Lu2CoGa4Ge2 (space group I4/mmm), (001) surface, no spin by r²SCAN => surface energy 0.99 J/m2
Al₇BN₈ (space group Cm), (001) surface plane by r²SCAN => surface energy 2.00 J/m2